interstitial O in a-InGaZnO4 at a reduced density of 5.53 g/cm³, at a site where it rests at charge 0 as a peroxide ion, with O bonded to Zn at 1.89 Å, In at 2.10 Å, and O bonded to Ga at 1.88 Å, Zn at 2.13 Å, Fermi level at the conduction band minimum, against ½O2 by DD-PBE0 (remark: a learned potential made the glass; not checked against measurements, and a related check on crystals missed; a single hole may be bound too weakly; one site in one model; includes a lasting rearrangement of the glass) → charged-state formation energy (q = -1) 0.09 eV